DFT (PBEsol) gives ordered Ge0.5Si0.5O2 (space group Cmmm) a V/N of 8.6 A^3/atom.